compound & space group & system & method & remark & result \\
\hline
MgSnPbSe$_{3}$ & I4mm & - & PBEsol & doubtful: the gap is so narrow that the bands may be inverted & m$_{h}$* (harmonic average over directions) 0.227 mₑ \\
SnCdGeO$_{5}$ & C2/c & - & HLE17 & doubtful & m$_{h}$* (harmonic average over directions) 3.844 mₑ \\
Ag$_{3}$SO$_{4}$F & P$\bar{4}$3m & ε$_{biax}$ = -3.6% in the (001) plane & LDA & - & m$_{h}$* (harmonic average over directions) 1.336 mₑ; energy difference ΔE with respect to the unstrained lattice 5.842 meV per atom; average in-plane stress (tensile positive) -2.285 GPa \\
A-type Y$_{2}$O$_{3}$ & P$\bar{3}$m1 & uniaxially strained by -1.2% along [1$\bar{1}$00] & PBEsol & - & m$_{h}$* (harmonic average over directions) 0.868 mₑ; energy difference ΔE with respect to the unstrained lattice 0.582 meV per atom; longitudinal stress in uniaxial tension (+) or compression (−) -1.166 GPa \\
ordered Cs$_{2}$Se$_{0.25}$S$_{0.25}$Te$_{0.5}$ & P2/m & - & r²SCAN & doubtful & m$_{h}$* (harmonic average over directions) 2.341 mₑ \\
C11H8BrN3O & P-1 & - & r²SCAN+D3(BJ) & doubtful & m$_{h}$* (harmonic average over directions) 2.495 mₑ \\
RhTeBr & P3m1 & - & vdW-DF2 & - & m$_{h}$* (harmonic average over directions) 1.039 mₑ; Hill shear modulus 13.59 GPa; Hill-averaged Young's modulus 35.14 GPa; C$_{11}$ 81.24 GPa; C$_{12}$ 26.63 GPa \\
Bi$_{2}$Sr$_{3}$O$_{8}$ & R$\bar{3}$m & - & mBJ & doubtful & m$_{h}$* (harmonic average over directions) 1.496 mₑ \\
SnBrI & Pnma & ε$_{biax}$ = +1.5% in the (001) plane & LDA & - & m$_{h}$* (harmonic average over directions) 0.568 mₑ \\
ZnPbSe$_{2}$ & I$\bar{4}$2d & - & optPBE-vdW & - & m$_{h}$* (harmonic average over directions) 0.980 mₑ \\
GaAl$_{2}$PAs$_{2}$ & Imm2 & +6.75% [100]/[001] shear strain & rev-vdW-DF2 & - & m$_{h}$* (harmonic average over directions) 0.217 mₑ; energy difference ΔE with respect to the unstrained lattice 17.58 meV per atom; shear stress τ 3.699 GPa \\
AlSiO$_{3}$ & P$\bar{3}$1m & uniaxially strained by -1% along [1$\bar{1}$00] & r²SCAN & - & m$_{h}$* (harmonic average over directions) 0.852 mₑ; energy difference ΔE with respect to the unstrained lattice 1.151 meV per atom; longitudinal stress in uniaxial tension (+) or compression (−) -3.448 GPa \\